bare m-HfO$_{2}$(001) surface, N atom (in C6H16NSi; bonded to 2 C and Si) of reacted SiH3(NiPr2) (split into C6H16NSi (on Hf and O) and H (on Hf)), coverage = 0.95/nm2 by r2SCAN+rVV10 (remark: the surface is metastable, as it has a lower form; other products may be lower) → d_N-C 1.48 Å, d_N-Si 1.68 Å, height relative to the topmost heavy atom of the surface before adsorption 2.7 Å